With ωB97X-D3(BJ), we obtain for gaseous HfClBr2⁺ (singlet, cation of: dibromochlorohafnium) a zero-point energy correction of 0.081 eV.
With ωB97X-D3(BJ), we obtain for gaseous InMe2Et⁺ (doublet, cation of: ethyldimethylindium) a zero-point energy correction of 3.661 eV.
With ωB97X-D3(BJ), we obtain for gaseous FeCp(CO) (name: carbonyl(cyclopentadienyl)iron) a zero-point energy correction of 2.512 eV.
With ωB97X-D3(BJ), we obtain for gaseous TaMe2 (name: dimethyltantalum) a zero-point energy correction of 1.830 eV.
With ωB97X-D3(BJ), we obtain for gaseous S(OMe)2 (name: dimethoxosulfur) a zero-point energy correction of 2.345 eV.
Calculations on gaseous TiCp2Cl⁻ (triplet, anion of: chlorobis(cyclopentadienyl)titanium) with ωB97X-D3(BJ) yield a zero-point energy correction of 4.603 eV.
Calculations on gaseous Ge(vinyl)⁺ (singlet, cation of: vinylgermanium) with ωB97X-D3(BJ) yield a zero-point energy correction of 1.112 eV, a harmonic frequency of the softest vibrational mode of 149 cm^-1 and a maximum harmonic vibrational wavenumber of 3258 cm^-1.
With ωB97X-D3(BJ), we obtain for gaseous Al(vinyl)Cl2⁻ (doublet, anion of: dichloro(vinyl)aluminium) a zero-point energy correction of 1.206 eV, a harmonic frequency of the softest vibrational mode of 80 cm^-1 and a maximum harmonic vibrational wavenumber of 3172 cm^-1.
With ωB97X-D3(BJ), we obtain for gaseous Cu(C2H4) (name: (ethylene)copper) a zero-point energy correction of 1.428 eV, a harmonic frequency of the softest vibrational mode of 118 cm^-1 and a maximum harmonic vibrational wavenumber of 3263 cm^-1.
With ωB97X-D3(BJ), we obtain for gaseous FeF(CO)4 (name: tetracarbonylfluoroiron) a zero-point energy correction of 0.950 eV.
Calculations on gaseous FeOBr⁺ (quintet, cation of: bromooxoiron) with ωB97X-D3(BJ) yield a zero-point energy correction of 0.098 eV.
Calculations on gaseous WOCl4(OMe2) (name: tetrachloro(dimethyl ether)oxotungsten) with ωB97X-D3(BJ) yield a zero-point energy correction of 2.508 eV.
With ωB97X-D3(BJ), we obtain for gaseous In(NH2) (name: amidoindium) a zero-point energy correction of 0.623 eV.
Calculations on gaseous TiCp(NH2) (name: amido(cyclopentadienyl)titanium) with ωB97X-D3(BJ) yield a zero-point energy correction of 2.934 eV.
Calculations on gaseous InFCl2⁺ (doublet, cation of: dichlorofluoroindium) with ωB97X-D3(BJ) yield a zero-point energy correction of 0.106 eV.
Calculations on gaseous ZnH(tBu)⁻ (doublet, anion of: (tert-butyl)hydridozinc) with ωB97X-D3(BJ) (remark: the ion is at best metastable) yield a zero-point energy correction of 3.374 eV.